Computed values

compound & case & functional & result \\
\hline
α-cristobalite SiO₂(101) surface with a coverage of 4.9 Cl/nm² & etch step (*O)3SiCl + HF(g) + H2O(g) → (*O)2SiClF + *OH + H2O(g) (HF breaking the Si-O back bond, with H2O as the proton's relay), A_cell = 1.63 nm² & r²SCAN+rVV10 & highest occupied level of the slab relative to the vacuum level before reaction -8.57 eV; vacuum-aligned LUMO level of the starting slab -1.77 eV; dipole change Δμ per cell along the outward surface normal (TS minus starting surface) 0.14 e Å \\
β-Si3N4(0001) with 6.0 NH2 and 6.0 NH per nm² & reaction Al-N-H* + TaCl5 → Al-N-TaCl4* + HCl (next cycle's ligand exchange; following N-H* + AlMe3 → N-AlMe2* + CH4 and then N-AlMe2* + NH3 → N-AlMe(NH2)* + CH4 and then N-AlMe(NH2)* + NH3 → N-Al(NH2)2* + CH4; the grafted Al is bonded to one N and two NH2 of the surface), 1.50 nm² cell & r²SCAN+rVV10 & highest occupied level of the slab relative to the vacuum level before the reaction -4.44 eV; E_LUMO − E_vac of the slab before reaction -0.80 eV; E_HOMO (slab, vs. vacuum, after reaction, any gas product removed) -5.74 eV; slab LUMO energy relative to vacuum after the reaction step (any gaseous product removed) -3.68 eV \\